[r²SCAN+D3(BJ)-ATM] monoclinic C2N4O4Se3 (C2/c), at the lattice parameters of C2N4O4S3: calculated band gap = 1.19 eV
[N12] tetragonal Zr-Mn-Zn compound ZrMn2Zn3 (P4/mmm), (001) biaxial strain, ε = -1%: electronic density of states near the Fermi level (within about 0.4 eV) = 0.786 states/eV per atom, maximum local spin moment = 3.015 μ_B
[r²SCAN+rVV10] tetragonal Ba-Zn-Au compound Ba6ZnAu (I4/mmm): electronic density of states near the Fermi level (within about 0.2 eV) = 1.069 states/eV per atom
[GGA-PBEsol] tetragonal Ga7N2P5 (I-4m2): orientationally averaged effective hole mass (harmonic average) = 0.170 m₀, median photon energy hν for optical transitions = 4.605 eV
[PBEsol+DMFT] monoclinic Mo3Se2S2 (C2/m): long-time d-shell moment in the paramagnet (maximum over sites) = 0.472 μ_B, largest unscreened (instantaneous) d-shell local moment = 1.783 μ_B, mass enhancement factor = 1.284
[GGA-PBEsol] orthorhombic V2C (vanadium carbide) (Pnma): mass per unit volume = 5.909 g/cm³, average nearest-neighbour interatomic distance = 1.995 Å, a = 9.988 Å, b = 2.844 Å, c-axis length = 4.508 Å, average of the 3 shortest interatomic distances from the V site = 2.008 Å [lab value: V2C (hexagonal close-packed, P63/mmc): density 5.665 g/cm³]
[r²SCAN+rVV10] hexagonal PtMo2Se2Te4 (P-6m2), (0001) biaxial strain, ε = +2%: mean atomic volume = 26.0 Å^3/atom
[r²SCAN] tetragonal Sr-Mg-Ag compound SrMg2Ag2 (I4/mmm) (remark: without LO-TO splitting): highest-frequency Γ mode without LO–TO splitting = 248 cm^-1
[PBE0@PBE] Na3CaYTe4 (P-43m): calculated Eg (direct) = 4.121 eV
[r²SCAN] monoclinic LiZnFeO3 (lithium zinc iron oxide) (C2): net magnetization = 0.00 μB/atom
[EAM (force field)] monoclinic Co-Ni-Cu compound Co2NiCu5 (C2/m): lowest ω_opt(Γ) (< 0 if imaginary) = -75.12 cm^-1
[r²SCAN] Zr3Ru2Pt (P4/mmm): heat of formation = -0.80 eV atom⁻¹
[vdW-DF2] CaRuFeP2 (I-4m2): electronic density of states near the Fermi level (within about 0.2 eV) = 0.466 states/eV per atom
[GGA-PBEsol] Sr2Cu2CdO2Se2 (I4/mmm), on the lattice of Sr2Cu2ZnO2Se2: single-crystal elastic constant C33 = 118.5 GPa, single-crystal elastic constant C44 = 22.16 GPa, Poisson's ratio νH in the Hill approximation = 0.347, speed of sound (longitudinal, polycrystalline) = 4.917 km s⁻¹, transverse sound velocity vt of the polycrystalline aggregate = 2.382 km s⁻¹, Debye temperature derived from elastic moduli = 313.6 K
[r²SCAN] wurtz-stannite Ag2HgGeS4 (Pmn2_1): photon energy at which the absorption coefficient reaches 10 μm⁻¹ = 2.345 eV, R(589 nm) = 24.96 %, n at 589 nm = 2.949, extinction coefficient at 589 nm = 0.354, n at 193 nm = 2.178, extinction coefficient at 193 nm = 1.410
[SCAN] hexagonal Fe-In-Sn compound Fe3InSn2 (P6/mmm) (remark: not the ground state): mean atomic volume = 17.8 Å^3/atom
[PET-MAD-S 1.6 (machine-learned potential)] tetragonal Sc5InN6 (scandium indium nitride) (P4/mmm), (001) biaxial strain, ε = -1%: mean atomic volume = 11.3 Å^3/atom
[r²SCAN] orthorhombic ordered Zn0.5Mg0.5Se (Pmc2_1): mean atomic volume = 24.5 Å^3/atom
[GGA-PBEsol] Ta9Ir (C2/m), on the lattice of V9Ir: electronic density of states near the Fermi level (within about 0.2 eV) = 0.595 states/eV per atom
[GGA-PBEsol] rhombohedral MnZrO3 (manganese zirconium oxide) (R3c) (remark: doubtful): orientationally averaged effective hole mass (harmonic average) = 7.167 m₀
[r²SCAN] tetragonal Hf-Ti-Mo-Pd compound HfTiMoPd (P4mm), (001) biaxial strain, ε = +3.6%: (001) out-of-plane strain = -2.595 %
[r²SCAN] trigonal ordered Mg0.25Cd0.75Se0.25Te0.75 (P3m1), -3.6% equibiaxial strain in (0001), other strain components zero: median photon energy hν for optical transitions = 5.219 eV, strain energy = 28.90 meV atom⁻¹, average in-plane stress (tensile positive) = -3.994 GPa
[r²SCAN] TaVNi12In2 (I4/mmm): electronic density of states near the Fermi level (within about 0.4 eV) = 0.543 states/eV per atom
[optB88-vdW] tetragonal Rh-Ni-Al compound Rh4NiAl5 (P4/mmm) (remark: doubtful: it includes the strain energy of another functional's geometry): heat of formation = -0.98 eV atom⁻¹
[r²SCAN+rVV10] tetragonal Cs2CrF4 (cesium chromium fluoride) (I4/mmm) (remark: not the ground state): mean atomic volume = 19.2 Å^3/atom
[HSE06+D3(BJ)] Mo2Re2S7Se (P3m1): heat of formation = -0.69 eV atom⁻¹
[PBEsol+DMFT] tetragonal Ta-Ir-Co compound Ta3Ir4Co (P4/mmm): calculated band gap = 0.00 eV
[SevenNet-l3i5 (machine-learned potential)] rhombohedral Zr8SiC3 (R-3m): arithmetic mean of the Voigt and Reuss shear moduli = 39.93 GPa, Hill-averaged Young's modulus = 105.8 GPa, single-crystal elastic constant C11 = 190.5 GPa, single-crystal elastic constant C12 = 77.30 GPa, single-crystal elastic constant C13 = 61.03 GPa, single-crystal elastic constant C33 = 141.5 GPa
[rev-vdW-DF2] monoclinic PbIBr2 (C2/m) (remark: doubtful): orientationally averaged effective hole mass (harmonic average) = 0.419 m₀
[EAM (force field)] monoclinic Co-Fe-Ni compound Co2Fe4Ni3 (C2/m): arithmetic mean of the Voigt and Reuss shear moduli = 44.41 GPa, Hill-averaged Young's modulus = 120.8 GPa, Poisson's ratio νH in the Hill approximation = 0.360, speed of sound (longitudinal, polycrystalline) = 4.893 km s⁻¹, transverse sound velocity vt of the polycrystalline aggregate = 2.290 km s⁻¹, Debye temperature derived from elastic moduli = 342.3 K
[SevenNet-l3i5 (machine-learned potential)] monoclinic ordered Cd0.8Hg0.2Te0.4Se0.6 (Cm): lowest ω_opt(Γ) (< 0 if imaginary) = 18.83 cm^-1
[PBEsol+D3(BJ)] tetragonal ordered ZnS0.5Te0.5 (I-42d): orientationally averaged effective hole mass (harmonic average) = 0.289 m₀